DFT results

Within r²SCAN, orthorhombic calcium lanthanum cobalt carbide CaLa3Co3C3 (space group Imm2) is found to have a crystal density of 5.48 g/cm³, a cohesive energy of 5.19 eV/atom and a DOS at the Fermi level of 0.409 per eV per atom.
Within r²SCAN, AgF2 (space group Pna21) is found to have a formation energy from the elements of -1.32 eV/atom. When AgF2 (Pbca) is measured, the formation enthalpy is -365.44 kJ/mol.
Within r²SCAN, orthorhombic iron rhodium oxide Fe3RhO6 (space group Pna2_1) is found to have a calculated smallest valence-to-conduction band separation at the same k-point of 1.16 eV.
Within r²SCAN+D4, monoclinic N2SeS2O2 (space group C2/c) is found to have a crystal density of 2.71 g/cm³ and a decomposition energy ΔEd (compound minus competing phases) of 361 meV per atom.
Within GGA-PBE, tetragonal Cs-Sc-Au compound CsSc2Au2 (space group I4/mmm) is found to have a formation energy from the elements of -0.28 eV/atom.
tetragonal potassium cobalt oxide KCoO2 (space group I-42d) was studied in r²SCAN+U, where its formation energy from the elements equals -1.39 eV/atom.
CrRuSbO6 (space group P42nm) was studied in r²SCAN, where its largest local moment equals 2.32 μB, its magnetization equals 0.12 T and its lowest energy among non-FM spin configurations, referenced to FM equals -103 meV per magnetic atom.
monoclinic Ge2PoO6 (space group C2/c) (spin polarization neglected) was studied in r²SCAN+rVV10, where its volume per atom equals 11.2 Å^3/atom.
α-BaAl2Ge2 was studied in GGA-PBE, where its calculated E_gap equals 0.00 eV.
tetragonal molybdenum osmium silicide MoOs6Si3 (space group P4mm) was studied in r²SCAN, where its formation energy from the elements equals -0.17 eV/atom.
monoclinic Ba4Zr4Te3Se9 (space group Pm) was studied in HSE, where its calculated E_gap equals 0.39 eV.
Within r²SCAN, tetragonal MgWO4 (magnesium wolframate) (space group I4_1/amd) is found to have a net magnetic moment μ of 0.00 μB per atom.
CrV3CN3 (space group P-6m2) (no spin) was studied in GGA-PBE, where its formation energy from the elements equals -0.80 eV/atom.
rhombohedral NaSbF6 (sodium antimony hexafluoride) (space group R-3) was studied in HSE, where its calculated smallest valence-to-conduction band separation at the same k-point equals 7.81 eV.
CsAu2N (space group Fd-3m) was studied in r²SCAN+rVV10, where its net magnetic moment μ equals 0.00 μB per atom.
Within HSE, IrSiP (space group Pmn21) is found to have a calculated E_gap of 0.48 eV.
Within HSE, Ba4TiPo3O12 (space group R3) is found to have a formation energy from the elements of -2.11 eV/atom.
tetragonal barium chromium telluride BaCr2Te2 (space group I4/mmm) was studied in r²SCAN+rVV10, where its net magnetic moment μ equals 0.00 μB per atom.
Within r²SCAN, triclinic potassium aluminum zirconium bromide K3AlZrBr10 (space group P1) is found to have a formation energy from the elements of -1.72 eV/atom.
Within r²SCAN+U, tetragonal MnTaO3F (space group P4_1) is found to have a largest local moment of 4.13 μB, a magnetization of 0.00 T and a lowest energy among non-FM spin configurations, referenced to FM of -13 meV per magnetic atom.
Within rev-vdW-DF2, monoclinic LaThTeBr5 (space group Pm) is found to have a calculated E_gap of 1.92 eV.
Within r²SCAN, Na4MgNi3O8 (space group R-3m) is found to have a formation energy from the elements of -1.60 eV/atom.
Within r²SCAN, monoclinic HfZrO4 (hafnium zirconate) (space group Pm) is found to have a crystal density of 8.19 g/cm³, a decomposition energy ΔEd (compound minus competing phases) of 37 meV per atom and a cohesive energy of 7.64 eV/atom.
hexagonal lanthanum neodymium gold telluride La2NdAu3Te3 (space group P-62m) was studied in GGA-PBE, where its crystal density equals 8.93 g/cm³ and its decomposition energy ΔEd (compound minus competing phases) equals 70 meV per atom.